PET-OMat-S (machine-learned potential) run on Ag4Ga4S6SeTe (No. 1) finished: modulus of rigidity (Hill average) = 19.04 GPa, Hill-averaged Young's modulus = 51.06 GPa, ω_max(Γ) of the simulation cell = 329.1 cm-1, Ag2Ga2S3Se–Ag2Ga2S3Te mixing energy (C2 endmembers as reference) = 2.268 meV atom⁻¹